First-principles data

[mBJ] rhombohedral FeBiO3 (R3c, no. 161), +3.6% biaxial strain in the (0001) plane, other dimensions held: calculated smallest direct gap = 2.342 eV
[r²SCAN] Ti2N2O (I4/mmm): calculated smallest direct gap = 1.401 eV